{"compound": "Ba2La3S6", "space_group": "No. 12", "method": "r2SCAN+rVV10", "principal component of the electric field gradient at the barium site [×10²¹ V/m²]": -6.14, "asymmetry parameter of the electric field gradient at Ba": 0.02, "magnitude of e²qQ/h at the Ba site [MHz]": 35.1, "highest nuclear quadrupole resonance frequency of barium [MHz]": 17.5}